DFT results

monoclinic HfO2 (No. 14), indium-on-hafnium substitution next to a tantalum-on-hafnium substitution, charge-state-specific ground-state geometry by HSEsol (remark: not checked against measurements) → relaxation volume ΔV_rel of the 0 charge state -1.0 Å^3, rate of change of formation energy with (001) in-plane biaxial tensile strain at charge 0 35 meV/%, dE_f/dε (uniaxial stress ∥ [100], tensile ε > 0, q = 0) 8 meV/%
zinc blende GaP (No. 216), gallium monovacancy next to hydrogen at an interstitial site, charge 0, spin 1, about C3v symmetry, nucleus: P with 3 Ga at 2.34 to 2.36 Å, with the most spin, mean of 3 alike by r2SCAN on HSE06 geometries (remark: the isotropic part lacks core polarization) → isotropic component of the phosphorus-31 hyperfine tensor 219 MHz, b(³¹P) (A∥ = a + 2b) 67.9 MHz